Computed values

Compound  System  Method  Remark  Result
pristine monoclinic HfO₂(001)  intact adsorbed H2O2, coverage 0.95 × 10¹⁴ cm⁻²  r²SCAN on r²SCAN+rVV10 geometries  the surface is metastable, as it has a lower form; at best metastable, as a reacted form is lower; a bond of the surface opens  adsorption-induced vacuum level shift ΔE_vac (relative to the surface without adsorbate) -0.22 eV
alpha-quartz SiO₂  Al-Hf pair (Al_Si–Hf_Si), charge 0, spin 1/2, about C1 symmetry, nucleus: O with 1 Al at 1.79 Å and 1 Hf at 2.01 Å, with the most spin  DFT-HSE06  HSE06, which gave the structure, may spread the hole too far  ¹⁷O isotropic hyperfine coupling constant -45.3 MHz; axial component of the ¹⁷O hyperfine tensor, (A∥ − A_iso)/2 -101 MHz; ¹⁷O nuclear quadrupole coupling e²Qq/h -11.9 MHz; asymmetry parameter of the electric-field-gradient (EFG) tensor 0.15; atomic spin population (Voronoi partitioning) 0.674 electrons; spin-up minus spin-down s occupation in the atom's PAW sphere 0.010 electrons